* Rb2VCl3F (space group Immm), (100) surface, 4.2 Å film: AM05 (remark: not the ground state) net moment 0.43 μB/atom
* Ta$_3$GaN (space group Cmcm, no. 63): r²SCAN bulk modulus 247 GPa
* Sn$_2$InSbTe$_5$ (space group Cmc2$_1$, no. 36), atomically thin sheet, 1-layer slab: rVV10 cleavage energy 0.65 J/m2
* Ga6Te5Se, sheet: r²SCAN+D3(BJ)-ATM (remark: doubtful) electron affinity 3.47 eV
* Y$_6$C$_2$NTe$_3$ (space group C2/m, no. 12), (010) surface, 11.3 Å slab: r²SCAN work function 3.15 eV
* V$_2$FeGa (space group Ama2, no. 40): PET-OMat-S (machine-learned potential) (remark: without LO-TO splitting) top optical phonon 300 cm-1
* InGaZnO$_4$ (space group R3m, no. 160), neutral N interstitial defect, 28-atom supercell, referenced to the pure elements: HSE (remark: doubtful: it includes the strain energy of another functional's geometry) defect formation energy 4.96 eV
* Ga$_6$NP$_3$As$_2$ (space group Pm, no. 6), neutral antisite Ga on the As sublattice (site 1 of 2), 24-atom supercell, referenced to the pure elements: LDA (remark: doubtful: it includes the strain energy of another functional's geometry) defect formation energy 1.52 eV
* Mn$_4$Ir$_7$Ge$_6$ (space group Im$\bar{3}$m, no. 229), substitutional Cu on the Ir site (6-fold site), 1-in-14 replacement: HSE (remark: not the ground state) density of states within about 0.4 eV of the Fermi level 0.219 states/eV per atom, spin polarisation near the Fermi level 35.92 %, net spin moment of the cell 39.77 μB, largest spin moment on one atom 4.483 μB
* BaMgS2O8 (space group R-3): HSE energy of formation -2.26 eV/atom
* CsCl-type RhIn (space group Pm-3m), Cd substituting for In, 1 in 16: HSE density of states within about 0.4 eV of the Fermi level 0.339 states/eV per atom
* AgBS$_2$, (001)-oriented film, roughly 9 angstroms thick, using the ordered phase's crystallographic axes: TASK electron affinity 3.52 eV